DFT results

Ba4GeSI2 (P2/m) | HSE06 | calculated energy gap 0.3 eV